Hg2AsI (No. 160), (0001)-plane biaxial strain: -0.8% by PBEsol → unit cell dimension a 4.465 Å, unit-cell parameter c 22.97 Å, ρ 7.575 g/cm³, average nearest-neighbor distance 2.669 Å, shortest bond length from As to its first coordination sphere 2.532 Å, longest center-to-vertex distance in the As coordination polyhedron 2.581 Å
LaNdO3 (No. 156) by MACE-MPA-0 (machine-learned potential) → C44 61.42 GPa, polycrystalline Poisson's ratio ν (Hill average) 0.355, longitudinal wave speed c_L in a polycrystal 4.947 km s⁻¹, shear sound speed (polycrystalline) 2.345 km s⁻¹, Debye temperature derived from elastic moduli 311.2 K
PdNiSi (No. 189) by AM05 → calculated band-gap energy 0.0 eV
Ti2Zn (I4/mmm), on the lattice of Hf2Zn by PET-MAD-S 1.6 (machine-learned potential) → bulk modulus 56 GPa
CuBiO2 (No. 99), at 8 GPa by PBE → DOS near E_F (about ±0.2 eV) 0.165 states/eV per atom, mean Fermi velocity ⟨v_F⟩ 5.545 10⁵ m/s
PtNiAl2 (No. 31), -3% strain applied along the [010] axis by PBE → longest center-to-vertex distance in the Al coordination polyhedron 2.892 Å, mean transverse normal strain 0.764 %
HfTiS2Se2, sheet, +0.8% uniaxial strain along a shortest lattice vector by r2SCAN → E_vac − E_VBM 5.9 eV
beta-quartz silicon dioxide by BLYP → calculated band-gap energy 5.8 eV [measured: SiO2 (phase not stated): band gap 9.0 eV (indirect)]
In4Ga4P5As3 (No. 8), Cm-ordered, unlike-pair fraction 58% by PBE → total energy minus that of the Cm configuration in which 50% of pairs are unlike -0.964 meV per atom
RbAgIn2Br8 (No. 2), at 1 GPa by r2SCAN → longest center-to-vertex distance in the In coordination polyhedron 2.821 Å, change in cell volume -4.410 %
In2Ga3P2As3 (No. 44), at 2 GPa by PET-OMat-S (machine-learned potential) → atomic volume 24 Å^3/atom
NbSiCSn (No. 160) by rev-vdW-DF2 → formation energy 0.4 eV/atom
zinc indium selenide (No. 82), (001)-plane biaxial strain: -2% by PET-OMAD-S (machine-learned potential) (remark: without LO-TO splitting) → top zone-centre optical mode 221 cm^-1
Si2CGe (No. 156), -2.4% strain applied along the [0001] axis by LAK → calculated band-gap energy 0.0 eV
antifluorite Li2Te (Fm-3m), at 1 GPa by r2SCAN → harmonic mean of the directional hole effective masses 0.486 mₑ
CaAl2HfO6 (P4/mmm) by MACE-MPA-0 (machine-learned potential) → bulk modulus 190 GPa
K3Re2OBr10 (I4/mmm), -1% uniaxial strain along [001] by PBE → total magnetic moment per atom 0.2 Bohr magnetons per atom
Ni (Fm-3m), no spin by PW91 (remark: doubtful) → DOS near E_F (about ±0.4 eV) 2.100 states/eV per atom
WMo2 (No. 164) by LDA+SOC → DOS near E_F (about ±0.2 eV) 0.578 states/eV per atom, mean Fermi velocity ⟨v_F⟩ 7.262 10⁵ m/s
MnCoNi6 (No. 12), (001)-plane biaxial strain: -1% by PBE → atomic volume 11 Å^3/atom
MnZnS2 (Cm), +1% biaxial strain in the (001) plane by PBE → unit cell dimension a 6.691 Å, cell length b 3.920 Å, unit-cell parameter c 6.734 Å, ρ 3.674 g/cm³, average nearest-neighbor distance 2.361 Å, shortest bond length from Mn to its first coordination sphere 2.353 Å
HfTaSe4, sheet by r2SCAN → vacuum work function 4.9 eV
NbSnS4 (No. 164) by r2SCAN+rVV10 → DOS near E_F (about ±0.2 eV) 0.369 states/eV per atom
Nd2Co4Ni3C3 (No. 191) by PBE → formation energy 0.0 eV/atom